Computed values

PBEsol on r2SCAN+rVV10 geometries run on zero-bias junction of FE Hf0.5Zr0.5O2(001) (Pca2_1) with Ta-terminated TaN(111) on both sides, 8 cation planes thick, ordered alloy, rock-salt TaN strained to fit the film, abrupt single-domain model, polarization counted from cubic fluorite (remark: not checked against measurements; an electrode reconstructed) finished: out-of-plane electric field in the film (negative if it opposes the polarization) = 3.2 MV/cm
DD-r2SCAN run on zincblende SiGe (#216), interstitial O atom complexed with an interstitial H atom, an ordered alloy, in its lowest form at each charge (remark: not checked against measurements) finished: relaxation volume (charge +1, Fermi level at the valence band top) = 16.5 Å³, relaxation volume (charge +1, Fermi level at the conduction band bottom) = 13.9 Å³, slope of the formation energy with tensile biaxial strain in the (001) plane (charge +1, Fermi level at the valence band top, minimum over orientations) = -125 meV/%, slope of the formation energy with tensile biaxial strain in the (001) plane (charge +1, Fermi level at the valence band top, maximum over orientations) = -110 meV/%, slope of the formation energy with tensile strain under uniaxial stress along [110] (charge +1, Fermi level at the valence band top, minimum over orientations) = -110 meV/%, slope of the formation energy with tensile strain under uniaxial stress along [110] (charge +1, Fermi level at the valence band top, maximum over orientations) = -4 meV/%
HSE06 run on hafnium zirconate (#7), Ta_i diffusion, an ordered alloy, path: the lowest for long-range travel along one line, charge +2 (remark: a rival form or path lies close; not checked against measurements) finished: migration volume (positive if pressure raises the barrier) = 5.1 Å³
RPBE//rev-vdW-DF2 run on the reaction CH3NHC* → CH2NHC* + H* on Ni-terminated δ-Ni2Si(100) (axes b < a < c) finished: activation barrier from the adsorbed reactant = 1.02 eV
r2SCAN + transition-state theory run on O-site vacancy in 2:1 In:Ga amorphous oxide (cation atomic ratio), 180-atom sample no. 3 (remark: a learned potential made the glass; not checked against measurements) finished: log10 of the defect's diffusivity in cm²/s (charge +2, at 100 °C) = -14.4, log10 of the defect's diffusivity in cm²/s (charge +2, at 200 °C) = -11.4, log10 of the defect's diffusivity in cm²/s (charge +2, at 300 °C) = -9.6, log10 of the defect's diffusivity in cm²/s (charge +2, at 400 °C) = -8.3
ωB97M-V//ωB97X-D3(BJ) run on e + RuF(CO) → CO + RuF+ + 2e (dissociative ionization, gas phase) (remark: not checked against measurements) finished: thermochemical threshold energy at 0 K = 9.99 eV
optB88-vdW//rev-vdW-DF2 run on H atom transfer from adsorbed CH2C(CH)NCH to the Si-terminated CoSi2(111) surface, leaving CHC(CH)NCH* (remark: not checked against measurements) finished: reaction energy (each species adsorbed separately) = 0.46 eV
r2SCAN on HSE06 geometries run on indium gallium zinc oxide (#10), O self-interstitial, Ga and Zn ordered in rows, charge -1, spin 1/2, about Cs symmetry, nucleus: In with 7 O at 2.17 to 2.36 Å, 3.94 Å from the atom with the most spin (remark: this charge is never the stable one; the state is in doubt) finished: quadrupole coupling eQVzz/h of ¹¹⁵In = 174 MHz, net spin on the atom (in its Voronoi cell) = -0.001 electrons